Computed values

HSE06 predicts that wurtzite Al0.83Sc0.17N alloyed with Gd at 16.7% of the cation sites (zero pressure, one Al32Sc8Gd8N48 SQS) has a longitudinal bulk acoustic wave velocity along the c axis, open circuit of 7.73 km/s.

PBEsol predicts that Ca and Ti co-doped wurtzite AlN (8.33% and 8.33% of cation sites, respectively) ((0001) film, εxx = εyy = 0%, single SQS cell (Al40Ca4Ti4N48)) (remark: not checked against measurements) has a longitudinal bulk acoustic wave velocity along the c axis, open circuit of 9.56 km/s.

r²SCAN gives wurtzite GaN alloyed with Sc at 25% of the cation sites ((0001) film, εxx = εyy = +2%, single SQS cell (Ga36Sc12N48)) (remark: not checked against measurements) a longitudinal bulk acoustic wave velocity along the c axis, open circuit of 7.08 km/s.

r²SCAN gives wurtzite Al0.75Sc0.25N alloyed with Gd at 12.5% of the cation sites (zero pressure, one Al30Sc12Gd6N48 SQS) a longitudinal bulk acoustic wave velocity along the c axis, open circuit of 7.79 km/s.

PBEsol predicts that wurtzite GaN alloyed with La at 8.33% of the cation sites ((0001) film, εxx = εyy = +3%, single SQS cell (Ga44La4N48)) (remark: not checked against measurements) has a longitudinal bulk acoustic wave velocity along the c axis, open circuit of 7.02 km/s.

r2SCAN+rVV10 predicts that wurtzite AlN with In on 16.7% of the cation sites ((0001) film at +3% biaxial strain, one quasi-random Al40In8N48 cell) (remark: not checked against measurements) has a longitudinal bulk acoustic wave velocity along the c axis, open circuit of 9.02 km/s.

r2SCAN+rVV10 gives wurtzite AlN alloyed with Lu at 16.7% of the cation sites ((0001) film, εxx = εyy = 0%, single SQS cell (Al40Lu8N48)) (remark: not checked against measurements) a longitudinal bulk acoustic wave velocity along the c axis, open circuit of 8.21 km/s.

LDA gives B and Gd co-doped wurtzite AlN (4.17% and 4.17% of cation sites, respectively) (zero pressure, one Al44B2Gd2N48 SQS) a longitudinal bulk acoustic wave velocity along the c axis, open circuit of 10.22 km/s.